First-principles data

| Crystal | Symmetry | Case | Theory | Calculated band gap E_g [eV] |
|---|---|---|---|---|
| Zr8Pt2AgAu | I4/mmm | -1.6% biaxial strain in the (100) plane | HSE06 | 0.00 |